In3GaP3As (space group Pmm2) was studied in MS0 (remark: doubtful: it includes the strain energy of another functional's geometry), where its formation energy from the elements equals -0.27 eV atom⁻¹. N₄NbRuV₂ (space group P3m1) was studied in PET-MAD-S 1.6 (machine-learned potential), where its formation energy from the elements equals -0.85 eV atom⁻¹. BeZnGe2As4 (space group I-42m) was studied in HSE06, where its formation energy from the elements equals -0.23 eV atom⁻¹. CuSnSr (space group P6₃/mmc) was studied in BEEF-vdW, where its formation energy from the elements equals -0.40 eV atom⁻¹. Co₄FeTi₃ (space group Im-3m) was studied in r2SCAN+rVV10, where its formation energy from the elements equals -0.34 eV atom⁻¹. Within LDA, Ir2PtCu2Al3 (space group Cmm2) is found to have a formation energy from the elements of -0.51 eV atom⁻¹. CdHgSe₂ (space group Cm) was studied in LDA, where its formation energy from the elements equals -0.36 eV atom⁻¹. Within r2SCAN, GeK₂MgTe₄ (space group I-42m) is found to have a formation energy from the elements of -0.86 eV atom⁻¹. Within PBEsol, As₂BiGe₂Mg₂P (space group C2) is found to have a formation energy from the elements of -0.15 eV atom⁻¹. Au₂InSb (space group R-3m) was studied in optB86b-vdW, where its formation energy from the elements equals -0.08 eV atom⁻¹. Within PBEsol, GePb₄Te₅ (space group I4/mmm) is found to have a formation energy from the elements of -0.29 eV atom⁻¹. Ag₂LaSn₂Sr (space group P-3m1) was studied in SevenNet-0 (machine-learned potential), where its formation energy from the elements equals -0.59 eV atom⁻¹. Sr2SeTe (space group R3m) was studied in HSE06 (remark: doubtful: it includes the strain energy of another functional's geometry), where its formation energy from the elements equals -2.02 eV atom⁻¹. Within PET-MAD-S 1.6 (machine-learned potential), SSe₃Zn₄ (space group P-4m2) is found to have a formation energy from the elements of -0.90 eV atom⁻¹. Within r2SCAN, AlIn₂MgSr (space group I-4m2) is found to have a formation energy from the elements of -0.37 eV atom⁻¹. Na3As-type Na₃P was studied in LDA, where its formation energy from the elements equals -0.38 eV atom⁻¹. When it is measured, the formation enthalpy is -32 kcal/mol, or -0.347 eV/atom (Na3As type). Within AM05, A15 AlV₃ is found to have a formation energy from the elements of -0.13 eV atom⁻¹. AsLiPb (space group P4/nmm) was studied in PET-OMAD-S+D3(BJ) (machine-learned potential), where its formation energy from the elements equals -0.36 eV atom⁻¹. KNaO₆Ta₂ (space group Fm-3m) was studied in r2SCAN, where its formation energy from the elements equals -2.93 eV atom⁻¹. Mo2N (space group P63/mmc) was studied in PBEsol, where its formation energy from the elements equals -0.41 eV atom⁻¹. Experiment gives Mo2N (phase not stated) a formation enthalpy of -19.5 kcal/mol, or -0.282 eV/atom (298.15 K, combustion calorimetry). Within HSE06, AuTi₃Zn₂ (space group P4mm) is found to have a formation energy from the elements of -0.23 eV atom⁻¹. MoPt₂Se₈Sn (space group P2/m) was studied in rVV10, where its formation energy from the elements equals -0.28 eV atom⁻¹. Within LDA, Cs2MoOBr5 (space group I4mm) (remark: doubtful: it includes the strain energy of another functional's geometry) is found to have a formation energy from the elements of -1.63 eV atom⁻¹. CdHg₂S₅Zn₂ (space group R3m) was studied in r2SCAN, where its formation energy from the elements equals -0.62 eV atom⁻¹.